{"compound": "(10-12)-oriented PrAl2Si2 surface", "space_group": "P-3m1", "method": "PBEsol", "workfunction [eV]": 4.21}
{"compound": "Zr5N2", "space_group": "C2/c", "system": "(31-1) surface", "method": "r2SCAN", "workfunction [eV]": 2.95}
{"compound": "(101)-oriented Sc2Zr3Ge4 surface", "space_group": "P4_12_12", "method": "r2SCAN", "workfunction [eV]": 4.40}
{"compound": "(100)-oriented HfZr5N3 surface", "space_group": "Cmmm", "method": "r2SCAN", "workfunction [eV]": 3.33}
{"compound": "CoIrBe2", "space_group": "Fm-3m", "system": "(331) surface", "method": "r2SCAN", "workfunction [eV]": 4.82}
{"compound": "(023)-oriented Zr4BN2 surface", "space_group": "Cmcm", "method": "r2SCAN", "workfunction [eV]": 3.65}
{"compound": "(110)-oriented Fe8Co surface", "space_group": "I4/mmm", "method": "r2SCAN", "workfunction [eV]": 4.87}
{"compound": "ZrCuSi", "space_group": "Pnma", "system": "(111) surface", "method": "r2SCAN", "workfunction [eV]": 3.41}
{"compound": "Nb4Fe4Si7", "space_group": "I4/mmm", "system": "(100) surface", "method": "r2SCAN", "workfunction [eV]": 4.90}
{"compound": "(221)-oriented Nb4NiSi surface", "space_group": "P4/mcc", "system": "spin polarization neglected", "method": "r2SCAN", "workfunction [eV]": 4.10}
{"compound": "(11-21)-oriented BaPt3Cu2 surface", "space_group": "P6/mmm", "method": "r2SCAN", "workfunction [eV]": 3.97}
{"compound": "(013)-oriented TaFeP surface", "space_group": "Pnma", "system": "spin polarization neglected", "method": "r2SCAN", "workfunction [eV]": 4.32}